Simulation summary

PBE+D3(BJ) gives ZrS2 in P-3m1 (at 3 gigapascals) a lattice parameter a of 3.581 angstrom, a unit cell dimension c of 5.490 angstrom, a ρ_calc of 4.232 g/cm3, a mean distance to the closest neighbouring atom of 2.536 angstrom and an average distance from the S site to its 3 nearest neighbors of 2.536 angstrom. In the lab, ZrS2 (P-3m1) at ambient pressure shows a = 3.665, c = 5.835 Å and a density of 3.78 g/cm³. PBE+U gives LiMnSi2O6 in C2/c a lattice parameter a of 9.945 angstrom, a cell parameter along the b axis of 8.951 angstrom, a unit cell dimension c of 5.310 angstrom and an angle between the a and c axes of the conventional cell of 112.1 °.